| crystal | space group | method | remark | energy relative to the P21/c structure [meV/atom] |
|---|---|---|---|---|
| HfO2 | P42/nmc | DFT-LDA | doubtful: it includes the strain energy of another functional's geometry | 40.12 |